W4S5Se3 (space group Cm) (Cm order with 25% unlike pairs) was studied in GFN1-xTB (tight binding), where its energy relative to the Cm order with 35% unlike pairs equals 10.69 meV/atom.